* hexagonal La$_3$Co$_3$Sb [No. 176], $\mathrm{Bi_{Sb}}$, 1-in-4 replacement: r2SCAN+rVV10 (remark: doubtful: the cells may differ in a second way, such as a distortion that only some of them made, so their differences needn't come from the stated change) DOS within ~0.4 eV of E$_F$ 0.841 states/eV per atom, spin polarisation of the electronic states near the Fermi level -34.94 %, M$_{tot}$ per cell 10.85 Bohr magnetons, maximum local spin moment 1.679 Bohr magnetons
* orthorhombic In$_2$AlSb$_3$ [No. 44], (0 1 0) surface plane, film thickness 13.5 Å: HSE average distance from each atom to its closest neighbor 2.729 Å, film thickness measured between the outermost atomic centers 11.73 Å, minimum nearest-neighbour distance 2.676 Å
* orthorhombic Fe$_5$Pt$_4$Ni [No. 47]: EAM (force field) lowest zone-centre optic mode frequency (negative when imaginary) 27.53 cm^-1
* trigonal Ti$_2$MnF$_9$ [No. 164]: GGA-PBEsol elastic modulus C$_{13}$ 79.31 GPa, elastic modulus C$_{33}$ 115.7 GPa, elastic modulus C$_{44}$ 59.93 GPa, maximum local spin moment 4.292 Bohr magnetons, VRH Poisson's ratio 0.333
* trigonal Pd$_2$Ag$_7$ [No. 162], (10-10) surface plane, film thickness 17.0 Å: HSE calculated band gap 0.0 eV
* Fe1 K2 O4 Tl1 [No. 82]: HSE (remark: not the ground state) atomic volume 18 Å3/atom
* monoclinic Ca$_3$Hf$_2$ZrAs$_6$ [No. 12], $\mathrm{V_{Hf}}^{×}$, 36-atom simulation cell: GGA-PBEsol DOS within ~0.4 eV of E$_F$ 0.329 states/eV per atom
* trigonal Pd$_2$NiSb$_6$ [No. 162], (10-10) surface plane, film thickness 22.9 Å: HSE DOS within ~0.2 eV of E$_F$ 0.409 states/eV per atom
* LiBiF4 [I41/a], (101) surface, 9.6 Å film: SCAN+rVV10 CBM depth below vacuum 2.0 eV
* rutile NiF$_2$, $\mathrm{In_{Ni}}$, 1-in-8 replacement: r²SCAN ΔE$_{sub}$ 0.7 eV
* NiCu4 [I4/m], (110) surface, 11.9 Å film: LDA work function φ 4.8 eV
* rhombohedral Cs$_2$SnHgBr$_6$ [No. 148], (11-20) surface plane, film thickness 12.0 Å: r²SCAN CBM depth below vacuum 4.6 eV
* monoclinic In$_3$Ga$_3$N$_4$As$_2$ [No. 8], $\mathrm{V_{In}}^{×}$ (next to 1 As and 3 N), 36-atom simulation cell: HSE12s DOS within ~0.4 eV of E$_F$ 0.061 states/eV per atom
* Nb4W5 [I4/mmm], (100) surface, 4.8 Å film: HISS work function φ 3.8 eV
* monoclinic Hf$_4$Nb$_2$Al$_3$C$_3$ [No. 15], $\mathrm{In_{Al}}$ (site 2 of 2), 1-in-6 replacement: r²SCAN ΔE$_{sub}$ 0.1 eV
* tetragonal Ca$_2$Pt$_3$CuGa$_4$ [No. 115]: HSE DOS within ~0.4 eV of E$_F$ 0.410 states/eV per atom
* hexagonal ordered Zr$_{0.5}$Ti$_{0.5}$As [No. 186], (11-20) surface plane, film thickness 9.2 Å: r²SCAN work function φ 4.1 eV
* monoclinic MoRuRhCo [No. 6]: r²SCAN DOS within ~0.4 eV of E$_F$ 0.741 states/eV per atom
* trigonal Hf$_2$Ti$_2$S$_5$Se$_3$ [No. 156], $\mathrm{Lu_{Hf}}$ (site 1 of 2), 1-in-8 replacement: GGA-PBEsol (remark: doubtful: it includes the strain energy of another functional's geometry) ΔE$_{sub}$ 0.2 eV
* orthorhombic CsHg$_2$GaTe$_4$ [No. 23], $\mathrm{P_{Te}}$, 1-in-16 replacement: GGA-PBEsol M$_{tot}$ per cell 1 Bohr magnetons, maximum local spin moment 0.405 Bohr magnetons
* tetragonal Ta$_2$MoPd [No. 123], (1 1 0) surface plane, film thickness 4.6 Å: GGA-PBEsol work function φ 4.5 eV
* tetragonal PtCo$_8$ [No. 139]: PET-OMat-S (machine-learned potential) compression modulus 169 GPa
* rhombohedral In$_2$Ga$_2$S$_3$Se [No. 160], $\mathrm{O_{i}}^{×}$, pure-element reservoirs, 32-atom supercell: rVV10 energy of formation -0.4 eV
* monoclinic CsRbNa$_4$Ag$_6$P$_4$ [No. 10]: GGA-PBEsol CBM effective mass 0.26 m_0